[r2SCAN-D4//ωB97X-D3(BJ)] an intermediate of the gas-phase ligand exchange Pt(acac)2 + BCl3 → Pt(acac)Cl + BCl2OC(CH3)(CHC(CH3)(O)), singlet, with both the old and the new bonds; acac: acetylacetonate (remark: not checked against measurements): H − H(separated reactants) at 298 K = -21.7 kJ mol⁻¹